crystal & case & theory & remark & average absolute ¹⁷O quadrupole coupling constant C_Q for the 3 sites where O is bonded to 3 In and 1 Ga [MHz] & mean abs(C_Q) of ¹⁷O over 5 sites coordinated by 4 In [MHz] & average absolute ¹⁷O quadrupole coupling constant C_Q for the 3 sites where O is bonded to 1 In and 2 Ga [MHz] \\
\hline
amorphous In-Ga oxide (In:Ga = 3:1) & O atom (of those within 4 Å) whose 1s level changes most at an O vacancy (charge 0) & HSE06 on r²SCAN geometries & such values missed their lab check; a learned potential made the glass; some sites may ionize in a larger cell; some sites aren't minima in HSE06; some sites include a lasting rearrangement of the glass & 2.23 & 2.26 & 5.00 \\